When the reaction Mo(PhEt)2 → C16H19Mo* + H* (by C-H scission; Mo(PhEt)2 = bis(ethylbenzene)molybdenum) on clean Ru(0001) surface (1.01 nm² periodic slab, gas held at 10 Pa) is calculated with transition-state theory on optB88-vdW//r2SCAN+rVV10 (remark: r2SCAN+rVV10 missed its lab check on sticking probabilities; crowded by its periodic images), the log10 of the reverse rate constant in s⁻¹ (250 °C) is 6.7.
We ran transition-state theory on optB88-vdW//r2SCAN+rVV10 on the reaction OH* + Hacac → acac* + H2O (Hacac = acetylacetone (enol)) on amorphous Al2O3 with 7.2 OH/nm² (1.11 nm² periodic slab, gas held at 10 Pa) (remark: r2SCAN+rVV10 missed its lab check on sticking probabilities; one patch of a glass that a learned potential made; other bonds change too; the slab has a lower form) and found that its log10 of the reverse rate constant in s⁻¹ (250 °C) is 10.5.
When the reaction SiH(NMe2)3 → Si(NMe2)3* + H* (SiH(NMe2)3 = tris(dimethylamino)silane) at a full inhibitor layer of aniline (bound by aniline → C6H6N* + ½ H2; 2.0 per nm²), less one molecule per cell, on bare W(110) (1.48 nm² cell, gas at 10 Pa) is calculated with transition-state theory on rev-vdW-DF2//r2SCAN+rVV10 (remark: not checked against measurements; from a constrained structure, not a true saddle; with estimated vibrations), the log10 of the reverse rate constant in s⁻¹ (250 °C) is 9.9 and the log10 of the reaction probability per collision (250 °C) is 0.0.
When the reaction IiPr → C9H15N2* + H* (by C-H scission, on the surface's metal atoms; IiPr = 1,3-diisopropylimidazol-2-ylidene) on clean TiN(100) surface (1.16 nm² periodic slab, gas held at 10 Pa) is calculated with transition-state theory on r2SCAN+rVV10 (remark: this method missed its lab check on sticking probabilities), the log10 of the reverse rate constant in s⁻¹ (250 °C) is -1.3 and the log10 of the reaction probability per collision (250 °C) is -4.3.
When the reaction [C6H6N]* + Hf(MeCp)2Me2 → Me* + [C6H6N]Hf(MeCp)2Me (Hf(MeCp)2Me2 = dimethylbis(methylcyclopentadienyl)hafnium) at a full inhibitor layer of aniline (bound by aniline + OH* → C6H6N* + H2O; 4.2 per nm²) on amorphous HfO2 with 6.7 OH/nm² (1.19 nm² periodic slab, gas held at 10 Pa) is calculated with transition-state theory on r2SCAN+rVV10 (remark: not checked against measurements; a higher saddle may lie on the way; from a constrained structure, not a true saddle; one patch of a glass that a learned potential made; with estimated vibrations), the log10 of the reverse rate constant in s⁻¹ (250 °C) is -9.5 and the log10 of the reaction probability per collision (250 °C) is -23.2.
When the reaction Ru(EtCp)(NC4H4) → C11H12NRu* + H* (by C-H scission; Ru(EtCp)(NC4H4) = (ethylcyclopentadienyl)(pyrrolyl)ruthenium) on clean Mo(110) surface (1.12 nm² periodic slab, gas held at 10 Pa) is calculated with transition-state theory on r2SCAN+rVV10 (remark: this method missed its lab check on sticking probabilities; with estimated vibrations), the log10 of the reverse rate constant in s⁻¹ (250 °C) is 1.1 and the log10 of the reaction probability per collision (250 °C) is 0.0.